At the r2SCAN+rVV10 level, BiRuO5 (space group C2/c) shows a mass density of 5.86 g/cc, a decomposition energy (negative if stable) of 145 meV per atom and a cohesive energy per atom of 4.29 eV atom⁻¹.

According to r2SCAN meta-GGA, HfMn2 (space group R-3m) has a mass density of 10.24 g/cc, a cohesive energy per atom of 4.42 eV atom⁻¹ and a DOS at the Fermi level of 0.641 per eV per atom.

At the r2SCAN meta-GGA level, CuHfVO5 (space group Pnma) shows a mass density of 5.95 g/cc, a decomposition energy (negative if stable) of 75 meV per atom and a cohesive energy per atom of 6.20 eV atom⁻¹.

At the r2SCAN+rVV10 level, CuMnOSe (space group Pmmn) shows a mass density of 6.01 g/cc, a decomposition energy (negative if stable) of 61 meV per atom, a cohesive energy per atom of 4.36 eV atom⁻¹ and a DOS at the Fermi level of 0.39 per eV per atom.

At the r2SCAN+rVV10 level, ScSbS3 (space group Pnma) shows a mass density of 4.06 g/cc, a decomposition energy (negative if stable) of 108 meV per atom and a cohesive energy per atom of 4.41 eV atom⁻¹.

At the r2SCAN meta-GGA level, NiAl3O4(OH)4 (space group P-1) shows a mass density of 3.55 g/cc, a decomposition energy (negative if stable) of 14 meV per atom and a cohesive energy per atom of 5.09 eV atom⁻¹.

At the r2SCAN meta-GGA level, TiVPt2 (space group I4/mmm) shows a mass density of 13.64 g/cc, a decomposition energy (negative if stable) of 0 meV per atom, a cohesive energy per atom of 6.02 eV atom⁻¹ and a DOS at the Fermi level of 0.53 per eV per atom.

According to r2SCAN meta-GGA, Mn3GeC (space group Pm-3m) (no spin) has a mass density of 7.89 g/cc, a cohesive energy per atom of 3.92 eV atom⁻¹ and a DOS at the Fermi level of 1.704 per eV per atom.

According to r2SCAN meta-GGA, GaC3 (space group R-3m) has a mass density of 4.84 g/cc, a cohesive energy per atom of 6.10 eV atom⁻¹ and a DOS at the Fermi level of 0.008 per eV per atom.

At the r2SCAN+U level, InGaV2O6 (space group Ibca) shows a mass density of 5.79 g/cc and a decomposition energy (negative if stable) of 43 meV per atom.

At the r2SCAN+U level, SmCuZnAs2 (space group P3m1) shows a mass density of 7.08 g/cc.

At the r2SCAN+rVV10 level, MgCoSb6 (space group C2/c) shows a mass density of 6.68 g/cc, a decomposition energy (negative if stable) of 88 meV per atom, a cohesive energy per atom of 3.04 eV atom⁻¹ and a DOS at the Fermi level of 0.40 per eV per atom.

At the r2SCAN meta-GGA level, Ti3CrC4 (space group I4/mmm) shows a mass density of 5.16 g/cc, a decomposition energy (negative if stable) of 58 meV per atom, a cohesive energy per atom of 6.68 eV atom⁻¹ and a DOS at the Fermi level of 0.34 per eV per atom.

According to r2SCAN meta-GGA, CaSn(CO3)2 (space group P21) has a mass density of 3.67 g/cc and a cohesive energy per atom of 5.64 eV atom⁻¹.

According to r2SCAN+rVV10, Ag2TaNbTe5 (space group Fmmm) has a mass density of 7.84 g/cc, a decomposition energy (negative if stable) of 281 meV per atom, a cohesive energy per atom of 3.85 eV atom⁻¹ and a DOS at the Fermi level of 0.54 per eV per atom.

According to r2SCAN meta-GGA, Pt2Au2IrO5 (space group Pmn21) (ISPIN = 1) has a mass density of 14.01 g/cc, a cohesive energy per atom of 4.41 eV atom⁻¹ and a DOS at the Fermi level of 0.297 per eV per atom.

According to r2SCAN meta-GGA, α-HgCrO4 has a mass density of 5.94 g/cc, a decomposition energy (negative if stable) of 27 meV per atom and a cohesive energy per atom of 3.83 eV atom⁻¹. As measured, it has a density of 6.14 g/cm³.

According to r2SCAN meta-GGA, LaMnFeCrN4 (space group I-4) has a mass density of 6.11 g/cc, a decomposition energy (negative if stable) of 140 meV per atom, a cohesive energy per atom of 5.04 eV atom⁻¹ and a DOS at the Fermi level of 0.05 per eV per atom.

At the r2SCAN+rVV10 level, OsSe6 (space group P21) shows a mass density of 6.58 g/cc, a decomposition energy (negative if stable) of 48 meV per atom and a cohesive energy per atom of 3.62 eV atom⁻¹.

According to r2SCAN+rVV10, SiSeF8 (space group P-1) has a mass density of 3.24 g/cc, a decomposition energy (negative if stable) of -20 meV per atom and a cohesive energy per atom of 4.10 eV atom⁻¹.

According to r2SCAN+rVV10, Cu3GaO6 (space group C2/m) has a mass density of 5.93 g/cc, a decomposition energy (negative if stable) of 75 meV per atom, a cohesive energy per atom of 4.22 eV atom⁻¹ and a DOS at the Fermi level of 0.05 per eV per atom.

According to r2SCAN meta-GGA, Zr3Ti2Fe2Pd4Sn5 (space group P42/nmc) has a mass density of 7.97 g/cc, a decomposition energy (negative if stable) of 21 meV per atom, a cohesive energy per atom of 4.91 eV atom⁻¹ and a DOS at the Fermi level of 0.14 per eV per atom.

At the r2SCAN meta-GGA level, MgMoN2 (space group P63/mmc) shows a mass density of 6.38 g/cc, a decomposition energy (negative if stable) of -217 meV per atom and a cohesive energy per atom of 5.30 eV atom⁻¹.

According to r2SCAN+rVV10, BaYAgTe3 (space group Cmcm) has a mass density of 6.19 g/cc, a decomposition energy (negative if stable) of -32 meV per atom and a cohesive energy per atom of 4.37 eV atom⁻¹.